Ba3TiS5 (space group I4/mcm), self-trapped electron | r2SCAN+rVV10 | trapping energy E_trap 0.06 eV | depth of the level below the bottom of the conduction band 0.41 eV | strain energy of the distorted lattice 0.35 eV